We ran DFT-PBE on RbMnFeF₆ [Imma, No. 74] and found that its volume per atom is 16.5 Å³ per atom.